| crystal | space group | case | functional | result |
|---|---|---|---|---|
| K3InF6 | I4/m | - | PBEsol+D3(BJ) | electron effective mass m* 0.59 mₑ |
| TiIrCuAl5 | P3m1 | +3% (0001) biaxial strain | PBEsol | electronic DOS in a window of about ±0.2 eV centered on the Fermi energy 0.550 states/eV per atom; total energy per atom referenced to zero strain 16.77 meV per atom; direction-averaged in-plane stress σ_ip (positive for tension) 5.993 GPa |
| Mn2AlGa | P4/mmm | - | SevenNet-0 (machine-learned potential) | ΔE_f -0.24 eV per atom |
| Zn4SSeTe2 | I-42m | - | PET-MAD-S 1.6 (machine-learned potential) | lowest ω_opt(Γ) (< 0 if imaginary) 71.37 cm-1 |